Computed values

amorphous Si3N4 with 4.3 NH2 and 4.3 NH per nm², carrying the product of N-H* + Ru(EtCp)(NC4H4) → N-Ru(EtCp)* + pyrrole, reaction Ru(EtCp)* + H2 → RuH(EtCp)* + H* (with that H on an atom that held the fragment), A = 1.16 nm² per cell by r²SCAN+rVV10 (remark: one patch of a glass that a learned potential made; the precursor's own reaction is doubtful; the slab has a lower form) => H-N distance at the transition state (a bond that the reaction forms) 1.51 Å, Ru-H distance at the transition state (a bond that the reaction forms) 1.73 Å, H-H distance at the transition state (a bond that the reaction breaks) 0.96 Å, lower bound on the transition state's imaginary frequency 849 cm-1, zero-point correction to the transition-state energy (relative to the separated reactants) 0.11 eV
bare cubic TaN(100), distorted, reaction RuCpEt(CO)2 → C9H9O2Ru* + H* (by C-H scission, with the H going to the surface's N; RuCpEt(CO)2 = dicarbonyl(cyclopentadienyl)(ethyl)ruthenium), 1.54 nm² cell by r²SCAN+rVV10 (remark: a structure isn't fully relaxed; the ideal slab's distortion is peculiar to this cell) => H-N distance at the transition state (a bond that the reaction forms) 1.25 Å, C-H distance at the transition state (a bond that the reaction breaks) 1.56 Å, lower bound on the transition state's imaginary frequency 1285 cm-1
amorphous HfO2 slab with a surface OH density of 6.7 nm⁻² after a single ligand exchange between (NtBu)2(NMe2)2Mo and O-H* giving O-Mo(NtBu)2(NMe2)* and Me2NH, reaction Mo(NtBu)2(NMe2)* + H2 → MoH(NtBu)2* + HNMe2, A = 2.39 nm² per cell by r²SCAN+rVV10 (remark: one patch of a glass that a learned potential made) => H-N distance at the transition state (a bond that the reaction forms) 1.42 Å, Mo-H distance at the transition state (a bond that the reaction forms) 1.87 Å, H-H distance at the transition state (a bond that the reaction breaks) 0.97 Å, Mo-N distance at the transition state (a bond that the reaction breaks) 2.30 Å, lower bound on the transition state's imaginary frequency 916 cm-1, zero-point correction to the transition-state energy (relative to the separated reactants) 0.15 eV
silicon (100)-(2×1) surface in which every dimer carries one OH group and one hydrogen atom (OH always on the same side of the row), reaction O-H* + HfCp(NMe2)3 → O-Hf(C5H5)(NMe2)2* + HNMe2 (HfCp(NMe2)3 = (cyclopentadienyl)tris(dimethylamido)hafnium), A = 1.18 nm² per cell by r²SCAN+rVV10 => H-N distance at the transition state (a bond that the reaction forms) 1.34 Å, Hf-O distance at the transition state (a bond that the reaction forms) 3.57 Å, O-H distance at the transition state (a bond that the reaction breaks) 1.16 Å, Hf-N distance at the transition state (a bond that the reaction breaks) 2.17 Å, lower bound on the transition state's imaginary frequency 400 cm-1, zero-point correction to the transition-state energy (relative to the separated reactants) -0.03 eV